Computed values

According to DFT-r2SCAN, La2Pt4In3Ge (#115) has an absorption cross section per unit volume of a small sphere in water from 400 to 700 nm of 24 μm²/μm³ and an absorption cross section per unit volume of a small sphere in water from 700 to 1350 nm of 5.8 μm²/μm³.
At the DFT-r2SCAN level, Pb2O3 (P21/c) shows a ⟨q_Bader⟩(Pb) of 1.74 e and a ⟨q_Bader⟩(O) of -1.16 e.
At the DFT-r2SCAN level, La3Ga4Al4 (Immm) shows an absorption cross section per unit volume of a small sphere in water from 400 to 700 nm of 13 μm²/μm³ and an absorption cross section per unit volume of a small sphere in water from 700 to 1350 nm of 4.0 μm²/μm³.
At the DFT-r2SCAN level, Pd3Pt3Ga2 (#47) shows a real permittivity ε′ at 633 nm of 1.6 and an absorptive part ε2 of the complex permittivity for 633 nm light of 39.
At the r2SCAN+rVV10 level, Cd2PdCl6 (#15) shows an average volume of cadmium atoms by Bader partitioning of 17.3 Å³, an average volume of palladium atoms by Bader partitioning of 20.8 Å³ and an average volume of chlorine atoms by Bader partitioning of 29.3 Å³.
At the DFT-r2SCAN level, Y2Zn2Ga (C2/m) shows a C11 of 109 GPa, a C12 of 59.0 GPa, a C13 of 41.9 GPa, a C22 of 116 GPa, a C23 of 55.9 GPa and a C33 of 115 GPa.
At the DFT-r2SCAN level, Ca2Ni15Zn2 (R-3m) shows an abs(CQ) for Zn of 13.0 MHz and a highest ν_NQR(Zn) of 3.90 MHz.
According to r2SCAN+rVV10, La2CuSb4 (#115) has an absorption cross section per unit volume of a small sphere in water from 400 to 700 nm of 17 μm²/μm³ and an absorption cross section per unit volume of a small sphere in water from 700 to 1350 nm of 7.2 μm²/μm³.
At the r2SCAN+U level, K2Cu(SO4)Cl2 (#62) shows a shortest S–O distance of 1.46 Å, a shortest Cu–O distance of 2.01 Å, a shortest Cu–Cl distance of 2.24 Å and a shortest K–O distance of 2.72 Å.
According to r2SCAN+rVV10 shifted to the HSE06 gap, ZrH2I2Br2 (C2/m) has an index of refraction for c-polarized light (589 nm) of 2.31, an index of refraction for 589 nm light polarized perpendicular to the bc-plane of 2.41 and a b-axis refractive index at 589 nm of 3.13.
According to DFT-HSE06, BaVSbO6 (#163) has a theoretical smallest direct band-gap energy Eg,dir of 3.15 eV, a theoretical fundamental gap including spin–orbit effects of 3.14 eV and a theoretical minimum direct band gap with spin-orbit coupling of 3.14 eV.
At the DFT-r2SCAN level, CaCu4Zn4 (#87) shows a DOS(EF) of 0.37 per eV per atom.
At the DFT-HSE06 level, NaLi2TaSe4 (#111) shows a theoretical smallest direct band-gap energy Eg,dir of 3.60 eV, a theoretical fundamental gap including spin–orbit effects of 3.41 eV and a theoretical minimum direct band gap with spin-orbit coupling of 3.57 eV.
According to DFT-r2SCAN, LaCe2Pd4Ge2Si2 (#71) has a Ge 4p electron count per atom (filled states) of 2.9, a centroid of the occupied Ge 4p PDOS (EF = 0) of -2.36 eV, a Si 3p electron count per atom (filled states) of 2.8 and a centroid of the occupied Si 3p PDOS (EF = 0) of -3.28 eV.
According to DFT-r2SCAN, YPt2Ga3 (#12) has a ρλ figure of merit along the worst transport axis of 39.2 ×10⁻¹⁶ Ω m².
At the DFT-r2SCAN level, Ce3PdPt2TlPb2 (#38) shows an EFG tensor eigenvalue Vzz for Pb of 16.8 ×10²¹ V/m² and an asymmetry parameter of the electric field gradient at Pb of 0.10.